Within revTPSS, rutile SnO2 (P42/mnm) (under biaxial strain of -1.6% in the (001) plane) is found to have a hole mass (harmonic mean over directions) of 1.345 m_e, an energy relative to the unstrained cell of 6.189 meV/atom and a mean in-plane stress, positive in tension of -4.855 GPa.